{"compound": "Ti2RhSi2", "space_group": "P4/mbm, #127", "method": "PBEsol", "lowest optical phonon at the zone centre (negative if imaginary) [cm⁻¹]": 111.8}
{"compound": "Ti6CoSe2", "space_group": "P31m, #157", "system": "neutral Ti monovacancy (11-fold site), supercell of 27 atoms", "method": "r²SCAN+rVV10", "density of states within about 0.4 eV of the Fermi level [states/eV per atom]": 0.812}
{"compound": "In4Al3P6As", "space_group": "R3m", "system": "neutral P-on-In antisite (site 2 of 4), 42-atom cell", "method": "HSE12s", "calculated widest gap near the Fermi level [eV]": 0.567, "calculated gap between filled and empty levels [eV]": 0.567}
{"compound": "Sc4ZrRh", "space_group": "C2/m, #12", "system": "(110) surface, d_slab = 9.4 Å", "method": "BEEF-vdW", "density of states within about 0.2 eV of the Fermi level [states/eV per atom]": 1.277}